Computed values

Compound, Symmetry, Method, Absorption of a small sphere in water (400 to 700 nm) [μm²/μm³], Absorption of a small sphere in water (700 to 1350 nm) [μm²/μm³]
Heusler Ni2TiGa, Fm-3m, r2SCAN, 9.7, 7.0
orthorhombic Nb6Mo5Al, Immm, r2SCAN, 10, 3.1
RhPt8, I4/mmm, r2SCAN, 11, 2.2
tetragonal ZrTa2Tc3, P4/mmm, r2SCAN, 6.6, 5.4
orthorhombic Na2B29, Imm2, r2SCAN, 6.0, 5.7
tetragonal La2RhAgC, P4/mmm, r2SCAN, 24, 6.3
tetragonal NiRh3, I4/mmm, r2SCAN, 7.3, 1.7
B2 PdBe, -, r2SCAN, 26, 4.7
orthorhombic Y3Mg2Rh3Zn, Amm2, r2SCAN, 16, 4.7
Sc2Ni3IrGe4, P-4m2, r2SCAN, 15, 5.7
CaIr2Ga3, Cmcm, r2SCAN, 24, 6.2
orthorhombic Pd3PtAs2, Cmc2_1, r2SCAN, 17, 4.4
orthorhombic SrPtIn2, Cmcm, r2SCAN, 18, 6.2
tetragonal La2Pd3ZnGe4, P-4m2, r2SCAN, 18, 7.9
orthorhombic NaAg3Cl6, Cmmm, r2SCAN+rVV10, 15, 18
orthorhombic DyGa, Cmcm, r2SCAN, 19, 7.0